Computed values

Task: estimate the r2SCAN, initial state alone result for Hf3Zr3Mo4N6S8Br4F2 (space group P3) (element: Hf).
Answer: mean initial-state estimate of the Hf 4f7/2 binding energy 13.93 eV and range of the initial-state estimates of Hf 4f7/2 over the sites 0.00 eV